formula	space group	theory	net magnetic moment μ [μB per atom]
SnGe2O5	P-1	r2SCAN meta-GGA	0.0
lithium calcium germanate (Li2CaGeO4)	I-42m	r2SCAN+rVV10	0.0